First-principles data

According to r2SCAN+rVV10, tetragonal La5AuSe8 (I-4, tetragonal) has an electrons per atom (filled shells, La 5d) of 1.8, an electrons per atom (filled shells, La 4f) of 0.2, a band centre from the valence band top (filled shells, La 4f) of -1.88 eV, an electrons per atom (filled shells, Au 5d) of 9.8, a band centre from the valence band top (filled shells, Au 5d) of -2.83 eV and an electrons per atom (filled shells, Se 4p) of 4.6.
At the DFT-r2SCAN level, monoclinic Mo2CoPt8 (C2/m, monoclinic) shows an electrons per atom (filled shells, Mo 4d) of 5.1, a band centre from the Fermi level (filled shells, Mo 4d) of -3.14 eV, an electrons per atom (filled shells, Co 3d) of 7.6, a band centre from the Fermi level (filled shells, Co 3d) of -2.58 eV, an electrons per atom (filled shells, Pt 5d) of 8.9 and a band centre from the Fermi level (filled shells, Pt 5d) of -3.76 eV.
According to DFT-r2SCAN, orthorhombic MnCoAlSi (Pmmm, orthorhombic) has an electrons per atom (filled shells, Mn 3d) of 6.2, a band centre from the Fermi level (filled shells, Mn 3d) of -2.11 eV, an electrons per atom (filled shells, Co 3d) of 8.1, a band centre from the Fermi level (filled shells, Co 3d) of -2.24 eV, an electrons per atom (filled shells, Al 3p) of 2.3 and a band centre from the Fermi level (filled shells, Al 3p) of -4.84 eV.
At the DFT-r2SCAN level, Ba2PrRuO6 (Fm-3m) shows an electrons per atom (filled shells, O 2p) of 5.0 and a band centre from the valence band top (filled shells, O 2p) of -2.44 eV.
According to DFT-r2SCAN, ScHf2Co9 (R-3m) has an electrons per atom (filled shells, Sc 3d) of 1.9, a band centre from the Fermi level (filled shells, Sc 3d) of -2.41 eV, an electrons per atom (filled shells, Hf 5d) of 3.2, a band centre from the Fermi level (filled shells, Hf 5d) of -2.84 eV, an electrons per atom (filled shells, Co 3d) of 7.8 and a band centre from the Fermi level (filled shells, Co 3d) of -2.69 eV.
According to DFT-r2SCAN, Pu2N2Te (I4/mmm) has an electrons per atom (filled shells, Pu 6d) of 1.8, a band centre from the Fermi level (filled shells, Pu 6d) of -3.69 eV, an electrons per atom (filled shells, Pu 5f) of 5.0, a band centre from the Fermi level (filled shells, Pu 5f) of -1.65 eV, an electrons per atom (filled shells, N 2p) of 3.6 and a band centre from the Fermi level (filled shells, N 2p) of -3.49 eV.
According to DFT-r2SCAN, tetragonal CoPt2 (I4/mmm, tetragonal) has an electrons per atom (filled shells, Co 3d) of 7.6, a band centre from the Fermi level (filled shells, Co 3d) of -2.88 eV, an electrons per atom (filled shells, Pt 5d) of 9.0 and a band centre from the Fermi level (filled shells, Pt 5d) of -3.52 eV.
At the r2SCAN+rVV10 level, monoclinic Cd3AsIBr2 (Pm, monoclinic) shows an electrons per atom (filled shells, I 5p) of 5.5, a band centre from the valence band top (filled shells, I 5p) of -2.24 eV, an electrons per atom (filled shells, Br 4p) of 5.7 and a band centre from the valence band top (filled shells, Br 4p) of -2.97 eV.
At the DFT-r2SCAN level, tetragonal MnPdAuZn (I-4m2, tetragonal) shows an electrons per atom (filled shells, Zn 3d) of 10 and a band centre from the Fermi level (filled shells, Zn 3d) of -7.56 eV.
According to DFT-r2SCAN, rhombohedral CaC2O2N2 (R3c, rhombohedral) has an electrons per atom (filled shells, C 2p) of 1.7, a band centre from the valence band top (filled shells, C 2p) of -6.29 eV, an electrons per atom (filled shells, O 2p) of 4.9, a band centre from the valence band top (filled shells, O 2p) of -3.01 eV, an electrons per atom (filled shells, N 2p) of 3.9 and a band centre from the valence band top (filled shells, N 2p) of -3.43 eV.
At the DFT-r2SCAN level, VCo6Si (P4/mmm) shows an electrons per atom (filled shells, V 3d) of 3.9, a band centre from the Fermi level (filled shells, V 3d) of -2.81 eV, an electrons per atom (filled shells, Co 3d) of 7.8, a band centre from the Fermi level (filled shells, Co 3d) of -2.71 eV, an electrons per atom (filled shells, Si 3p) of 3.2 and a band centre from the Fermi level (filled shells, Si 3p) of -5.08 eV.
At the r2SCAN+U level, cubic Sr2NbWO6 (Fm-3m, cubic) shows an electrons per atom (filled shells, Nb 4d) of 2.7, a band centre from the valence band top (filled shells, Nb 4d) of -6.34 eV, an electrons per atom (filled shells, W 5d) of 3.9, a band centre from the valence band top (filled shells, W 5d) of -4.00 eV, an electrons per atom (filled shells, O 2p) of 5.1 and a band centre from the valence band top (filled shells, O 2p) of -5.25 eV.